Computed values

Crystal, Symmetry, System, Theory, Density of states within about 0.2 eV of the Fermi level [states/eV per atom]
GeBiGaTe4, R3m, "sheet, 2 layers", rev-vdW-DF2, 0.253